Calculations on the (100) facet of Nb1 Rh1 (P4/mmm) with r2SCAN yield a surface energy of 2.60 J/m2.